Computed values

Task: estimate the diffusion Monte Carlo on cohesion (with LDA's fixed nodes, against r²SCAN) result for tetragonal LiBO2.
Answer: DMC correction to E_coh 0.02 eV atom⁻¹

Q: What does r²SCAN+rVV10 give for Sn2Na2O3 (I2_13)?
A: The heat of formation is -1.56 eV atom⁻¹.